DFT results

Compound; Space group; System; Method; Cell volume per atom [Å³ per atom]
Sn5Nb2O6; P-1; no spin; r²SCAN+rVV10; 19